According to r2SCAN+U+rVV10, monoclinic Tl3CuBr6 (space group P21/c, no. 14) has a magnetization M of 0.0 Bohr magnetons per atom.